Calculated properties

wurtzite ZnS in P6$_3$mc by PBE+D3 => static dielectric constant 8.7; vs measured: ZnS (cubic (-43m), F-43m): static permittivity = 8.37
inverse spinel MgFe$_2$O$_4$ in Imma by r²SCAN+rVV10, with HSE06's ε∞ => static dielectric constant 15.7; vs measured: MgFe2O4 (Fd-3m): static permittivity = 8.53 (ceramic, at 6.6 cm wavelength, sintered at 1200 °C, slowly cooled)
rock-salt EuSe in Fm$\bar{3}$m by HSEsol => static dielectric constant 13.2; vs measured: static permittivity = 9.4
SmAlO3 in Pnma by r²SCAN+rVV10 => static dielectric constant 18.9; vs measured: static permittivity = 20 (perovskite, ceramic, at microwave frequency)